| Crystal | Space group | Case | Method | Remark | Result |
|---|---|---|---|---|---|
| strontium aluminum silicide SrAl2Si2 | P-3m1 | - | DFT-PBE | - | density of states within about 0.4 eV of the Fermi level 0.143 states/eV per atom |
| Ba3GeO5 | I4/mcm | neutral vacancy on the O sublattice (VO) (next to 1 Ge), 36-atom cell, from the pure elements | MACE-MPA-0 (machine-learned potential) | - | formation energy 4.15 eV |
| CSi3 | R-3m | P substituting for C, 1 in 8 | DFT (r2SCAN) | - | lattice constant a 3.495 Å; lattice constant c 35.00 Å; mean distance from the doped site to its 4 nearest neighbours 2.320 Å; change in volume per atom 5.005 % |
| barium calcium zirconium oxide BaCaZr2O6 | I-42m | - | DFT (r2SCAN) | - | volume 14.0 Å³/atom |
| Rb2SnF6 | P-3m1 | (11-20) surface, 9.3 Å film | hybrid DFT (HSE06) | - | calculated smallest direct gap 7.099 eV |
| (010)-oriented marcasite-type FeSe2 surface | - | 17.4 Å film | DFT (r2SCAN) | doubtful | ionization potential 5.04 eV |
| Ni | - | thin (111)-oriented layer, about 12 Å thick, with Pd for the outermost Ni | DFT-PBE | - | work function 5.19 eV |
| scandium gallium aluminum nitride ScGa3Al4N8 | R-3m | - | DFT-PBE | - | hole mass (harmonic mean over directions) 0.672 m_e; energy of mixing from ScAlN2 and GaAlN2 in the R-3m structure 9.992 meV/atom |
| HgLiTe | Pnma | (100) surface, 15.7 Å film | DFT-PBEsol | doubtful: the cells may differ in a second way, such as a distortion that only some of them made, so their differences needn't come from the stated change | mean distance to the nearest neighbour 2.827 Å; distance between the film's outermost nuclei 14.95 Å; shortest distance between two atoms 2.703 Å |
| MgCd5S3Se3 | Pm | neutral Se vacancy (next to 4 Cd), 24-atom cell, from the pure elements | DFT-PBEsol | - | formation energy 2.63 eV |
| (010)-oriented MnP-type PtSi surface | - | 3.6 Å film | PET-OMat-S (machine-learned potential) | - | surface energy 1.07 J/m2 |
| CuTaS3 | Pnma | (001) surface, 11.7 Å film | SevenNet-0 (machine-learned potential) | - | surface energy 0.17 J/m2 |
| InBP2 | P3m1 | Zn substituting for In, 1 in 9 | DFT (r2SCAN) | doubtful: the average over energy may be far from the value at the Fermi level itself, and can even change the other way | density of states within about 0.4 eV of the Fermi level 0.106 states/eV per atom |
| InAlPAs | R3m | (11-20) surface, 16.3 Å film | HSE06@PBE | - | calculated smallest direct gap 1.804 eV |
| W2GeSi3 | Amm2 | - | DFT (LDA) | doubtful: it includes the strain energy of another functional's geometry | formation energy -0.30 eV/atom |
| gallium aluminum nitride Ga3AlN4 | Pm | neutral vacancy on the N sublattice (VN) (site 1 of 4), 32-atom cell | DFT-PBEsol | - | mean outward shift of the defect site's first shell of neighbours -0.035 Å; largest shift of a host atom 0.115 Å |